Computed values

Compound  Space group  Method  Debye characteristic temperature from elastic data [K]
InS3Y4  I4/mmm, #139  DFT-PBEsol  354.3